Calculated properties

We ran MACE-MPA-0+D3(BJ) (machine-learned potential) on Cu2ScLuO4 (P-3m1) and found that its GH is 34.15 GPa, its E_VRH is 94.61 GPa, its C11 is 209.6 GPa, its C12 is 75.02 GPa, its C13 is 94.14 GPa and its C33 is 322.6 GPa.
When C11b AlCr2 (I4/mmm) ((110) biaxial strain, ε = +0.8%) is calculated with optB88-vdW, the average volume per atom is 13 A^3/atom.
We ran MACE-MPA-0 (machine-learned potential) on InTi3 (I4/mmm) ([001] axis strained uniaxially by -1%) and found that its energy difference ΔE with respect to the unstrained lattice is 0.491 meV/atom and its stress along the uniaxial loading direction (positive for tension) is -0.847 GPa.
We ran DFT (PBEsol) on HfF4 (Fdd2) (remark: without LO-TO splitting) and found that its highest optical phonon frequency at Γ is 661 1/cm.
When Zn4Cu2Ga (I4/mmm) (on the lattice of Au4Cu2Ga) is calculated with HSEsol, the near-Fermi-level density of states (DOS, window half-width ≈ 0.2 eV) is 0.246 states/eV per atom.
When Al4MgSr (P6/mmm) is calculated with vdW-DF-cx, the average volume per atom is 22 A^3/atom.
When HfHgF6 (Fm-3m) is calculated with hybrid DFT (HSE06), the ΔEf is -3.1 eV per atom.
We ran DFT (LDA) on Pt2SrBaO6 (Amm2) and found that its CBM effective mass is 1.47 m_e.
When LiNa3Cs2AsP (Pm) is calculated with hybrid DFT (HSE06), the average volume per atom is 31 A^3/atom.
We ran r2SCAN+rVV10 on InCrBi2O6 (R3) and found that its calculated band gap is 1.7 eV.
When CuPt-ordered Ga2AsSb (R3m) is calculated with OFR2, the near-Fermi-level density of states (DOS, window half-width ≈ 0.2 eV) is 0.019 states/eV per atom.
We ran rev-vdW-DF2 on Sn3Te5Se (R3) (remark: doubtful: it includes the strain energy of another functional's geometry) and found that its ΔEf is -0.2 eV per atom.
When AlHgIrTi (F-43m) is calculated with DFT (PBEsol), the calculated band gap is 0.0 eV.
We ran DFT (r2SCAN) on GaNi (Cmcm) and found that its near-Fermi-level density of states (DOS, window half-width ≈ 0.2 eV) is 0.413 states/eV per atom and its avg. Fermi velocity vF is 6.116 10⁵ m/s.
When Sb3AlP3As (Amm2) is calculated with HSEsol, the calculated band gap is 0.0 eV.
We ran HISS+SOC on AlAu2Mg (P63/mmc) and found that its average volume per atom is 18 A^3/atom.